Calculated properties

formula; symmetry; case; functional; wavenumber of the lowest-lying optical phonon at the Brillouin zone centre (negative if imaginary) [1/cm]
CaGa2As2; R-3m; +2% uniaxial strain along [11-20]; PBE+D3(BJ); 72.01
ordered K0.4Na0.6F; #139; -; PET-MAD-S 1.6 (machine-learned potential); 60.63
Co10Pt5Ni; Pm; -; EAM (force field); 65.84
Mo1 Te2; -; free-standing 2D crystal, uniaxially strained by +4.8% along a shortest lattice vector; LDA; 118.1